Calculated properties

When C2 Ga1 Si1 Ti4 (P-6m2) is calculated with PET-OMat-S (machine-learned potential), the bulk modulus K is 144 GPa.
When W7Ir (C2/m) is calculated with SevenNet-0 (machine-learned potential), the bulk modulus K is 321 GPa.
When Al2 As1 Ga1 In2 Sb4 (Imm2) is calculated with SevenNet-l3i5 (machine-learned potential), the bulk modulus K is 44 GPa.
When Mn1 Pb2 Sc3 (P-3m1) is calculated with r²SCAN, the bulk modulus K is 69 GPa.
We ran SevenNet-0 (machine-learned potential) on Ca5 O1 Sb2 Te1 (P4/mmm) and found that its bulk modulus K is 43 GPa.
When As1 In3 N1 P1 (Imm2) is calculated with r²SCAN, the bulk modulus K is 80 GPa.
We ran PET-OMAD-S (machine-learned potential) on Cd1 Mg4 S1 Se4 (I-4m2) and found that its bulk modulus K is 48 GPa.
We ran PBEsol on Hf2Zr2O (P4/mmm) and found that its bulk modulus K is 142 GPa.
When Nb4Mo3Ni (Pmmm) is calculated with PBEsol, the bulk modulus K is 223 GPa.
When Au4 Cu1 In1 (P3m1) is calculated with PBEsol, the bulk modulus K is 140 GPa.
When Cd2AuZn3 (R-3m) is calculated with PBEsol, the bulk modulus K is 95 GPa.
When Ga1 N6 Sc5 (P2/m) is calculated with r²SCAN, the bulk modulus K is 213 GPa.
We ran PBEsol on TiCrNiAl (F-43m) and found that its bulk modulus K is 167 GPa.
When Ba1 Ga2 Te4 (Cccm) is calculated with PET-OMat-S (machine-learned potential), the bulk modulus K is 18 GPa.
When O3 Pd4 S1 (I-42m) is calculated with PET-OMAD-S (machine-learned potential), the bulk modulus K is 147 GPa.
When Ag6 Au1 Cu2 Sn3 (C2/m) is calculated with PET-OMAD-S (machine-learned potential), the bulk modulus K is 96 GPa.
We ran PBEsol on Mg1 Sr1 Zn2 (Amm2) and found that its bulk modulus K is 32 GPa.
We ran SevenNet-0 (machine-learned potential) on In1 Pd2 Zn1 (P4/mmm) and found that its bulk modulus K is 123 GPa.
When CoPdAu2In (P3m1) is calculated with PET-OMat-S (machine-learned potential) (remark: not the ground state), the bulk modulus K is 106 GPa.
When Cu2 Y1 Zn3 (P6/mmm) is calculated with PBEsol, the bulk modulus K is 108 GPa.
We ran PET-OMat-S (machine-learned potential) on Al1 Cu4 Ta1 (F-43m) and found that its bulk modulus K is 158 GPa.
We ran MACE-MPA-0 (machine-learned potential) on Sr2CoCu (R3m) and found that its bulk modulus K is 23 GPa.
We ran WC on B2 Ga1 P3 (P3m1) and found that its bulk modulus K is 122 GPa.
We ran SOGGA on Cd2Sn2NAs3 (C2) and found that its bulk modulus K is 67 GPa.
We ran EAM (force field) on Ta2 Ti2 W3 (R-3m) and found that its bulk modulus K is 203 GPa.
We ran WC on CsNaHgTe2 (I-4m2) and found that its bulk modulus K is 19 GPa.
We ran PET-MAD-S 1.6 (machine-learned potential) on Ca1 F1 I1 (P4/nmm) and found that its bulk modulus K is 21 GPa.
When Hf1 Mg1 Sb1 (P4/nmm) is calculated with HSE06, the bulk modulus K is 79 GPa.
When Cd1 O4 Sn2 Zn1 (Pm) is calculated with MACE-MPA-0 (machine-learned potential), the bulk modulus K is 51 GPa.
We ran PBEsol on As3 Cs2 K2 Mg4 Sb1 (I4mm) and found that its bulk modulus K is 22 GPa.
We ran PET-OMat-S (machine-learned potential) on MgVRu2 (P4/mmm) and found that its bulk modulus K is 156 GPa.
When Ag3 Au2 Ir1 (P4/mmm) is calculated with PBEsol, the bulk modulus K is 169 GPa.